Calculated properties

1. AuGa$_{3}$ (No. 139): LDA density of states within about 0.2 eV of the Fermi energy 0.390 states/eV per atom, average v$_{F}$ 12.41 10⁵ m/s
2. fcc Pt: PBE single-crystal elastic constant C44 80.21 GPa, ν (Hill average) 0.380, longitudinal acoustic velocity (polycrystalline average) 4.048 km s⁻¹, speed of sound (shear waves, polycrystal) 1.781 km s⁻¹, θ$_{D}$ from the mean sound velocity 239.3 K; vs measured: C44 = 77 GPa (fcc), Poisson's ratio = 0.39, longitudinal speed of sound = 3.96 km/s (polycrystal, 293 K), transverse speed of sound = 1730 m/s (293 K), Debye temperature = 240 K (low-temperature value)